DFT results

ordered ZnS0.125Se0.875 [P3m1, #156], neutral selenium monovacancy (V(Se)) (site 7 of 7), 48-atom simulation cell, with respect to the elemental phases by DFT-r2SCAN => defect formation enthalpy ΔHf 3.93 eV
TaIr7 [Fm-3m, #225], neutral interstitial carbon atom (C(i)), Ta-rich limit, 32-atom supercell by AM05 (remark: doubtful: it includes the strain energy of another functional's geometry) => defect formation enthalpy ΔHf 1.80 eV
BaNi3Zn2 [P6/mmm, #191], neutral nickel-on-zinc antisite defect (Ni(Zn)), 36-atom simulation cell, with respect to the elemental phases by PET-OMat-S (machine-learned potential) => defect formation enthalpy ΔHf 0.56 eV
Ti2Cu3Al [P63/mmc, #194], neutral aluminum monovacancy (V(Al)), 36-atom simulation cell, with respect to the elemental phases by DFT-PBEsol => defect formation enthalpy ΔHf 2.97 eV
B2 ZrCo [Pm-3m, #221], neutral cobalt monovacancy (V(Co)), Zr-rich limit, 32-atom supercell by MACE-MPA-0 (machine-learned potential) (remark: not the ground state) => defect formation enthalpy ΔHf 0.57 eV
CaPt2AlGe [P4/nmm, #129], neutral calcium-on-aluminum antisite defect (Ca(Al)), 30-atom simulation cell, with respect to the elemental phases by PET-OMAD-S (machine-learned potential) => defect formation enthalpy ΔHf 1.42 eV
ordered Hg0.5Cd0.5Se0.5Te0.5 [R3m, #160], neutral tellurium monovacancy (V(Te)), 28-atom simulation cell, with respect to the elemental phases by WC (remark: doubtful: it includes the strain energy of another functional's geometry) => defect formation enthalpy ΔHf 2.16 eV
YZr2Cu9 [R-3m, #166], neutral copper monovacancy (V(Cu)) (site 1 of 3), 36-atom simulation cell, with respect to the elemental phases by PET-OMAD-S (machine-learned potential) => defect formation enthalpy ΔHf 1.59 eV